DFT results

Na4Zn2TiSnS2Se6 (Cm) / r2SCAN / formation energy referenced to the Cm phases of Na2ZnSnSSe3 and Na2ZnTiSSe3: 0.531 meV atom⁻¹